Computed values

## thermal ALD of TaSi2 on Si-terminated TaSi2(10-12) from TaH3Cp2, then SiH2Cl2, doses: 10 Pa for 2 s then 100 Pa for 10 s, with 5 s purges
a mean-field microkinetic model on optB88-vdW//rev-vdW-DF2 (worse than guessing on published processes) results
remark: this model missed its lab check; the model has no sink for the precursor's carbon, so any that stays limits growth; some by-products' volatility is assumed; saturation is unsure, as dense layers rebuild the surface; no growth of TaSi2, with solid C favoured; that may be false, as this functional puts deposition too far uphill
net growth per cycle of silicon at a deposition temperature of 100 °C: 0.00 atoms/nm²
net growth per cycle of tantalum at a deposition temperature of 100 °C: 0.00 atoms/nm²

## thermal TiSi2 ALD on Si-terminated C49-TiSi2(021) (a < c < b) using Ti(CH3)Cl3/SiH3N(CH3)2 cycles, doses: 10 Pa for 2 s then 100 Pa for 10 s, with 5 s purges
a mean-field microkinetic model on rev-vdW-DF2 (worse than guessing on published processes) results
remark: this model missed its lab check; the model has no sink for the precursor's carbon, so any that stays limits growth; no growth of TiSi2, with solid C favoured; that may be false, as this functional puts deposition too far uphill
net growth per cycle of silicon at a deposition temperature of 100 °C: 0.00 atoms/nm²
net growth per cycle of titanium at a deposition temperature of 100 °C: 0.00 atoms/nm²
net growth per cycle of silicon at a deposition temperature of 200 °C: 0.00 atoms/nm²
net growth per cycle of titanium at a deposition temperature of 200 °C: 0.00 atoms/nm²
net growth per cycle of silicon at a deposition temperature of 300 °C: 0.00 atoms/nm²
net growth per cycle of titanium at a deposition temperature of 300 °C: 0.00 atoms/nm²

## thermal ALD of ZrSi2 on Si-terminated ZrSi2(021) (axes c < a < b) from Zr(N(CH3)2)4, then Si3H8, doses: 10 Pa for 2 s then 100 Pa for 10 s, with 5 s purges
a mean-field microkinetic model on optB88-vdW//rev-vdW-DF2 (worse than guessing on published processes) results
remark: this model missed its lab check; growth from the precursor alone may be false; the model has no sink for the precursor's carbon, so any that stays limits growth; self-limited growth, with solid SiC favoured
net growth per cycle of silicon at a deposition temperature of 200 °C: 1.1 atoms/nm²
net growth per cycle of zirconium at a deposition temperature of 200 °C: 0.54 atoms/nm²